| compound | case | theory | remark | stable charge state across the a-InGaZnO<sub>4</sub> band gap [e] |
|---|---|---|---|---|
| a regular Ga atom (as a self-trapping site) near the interface of amorphous SiO2 on amorphous InGaZnO4 | 2.0 Å into the amorphous InGaZnO4 from interface 1, at a site bonded to 4 O | TASK | one site in one model; shallow levels aren't counted | 0.00 |